DFT results

Mg2Ga (P-62m) by vdW-DF2 → ΔE_f -0.11 eV/atom; vs measured: Mg2Ga (P-62c): formation enthalpy -27.2 kJ/mol (derived from measured fusion and liquid mixing enthalpies, fusion and mixing calorimetry)
Mo3Ru (Immm) by optPBE-vdW → ΔE_f 0.11 eV/atom
Cu3Ir4Ge2 (No. 164) by MS0 (remark: doubtful: it includes the strain energy of another functional's geometry) → ΔE_f -0.04 eV/atom
Li2AgBiF6 (No. 146) by PET-MAD-S 1.6+D3(BJ) (machine-learned potential) → ΔE_f -2.57 eV/atom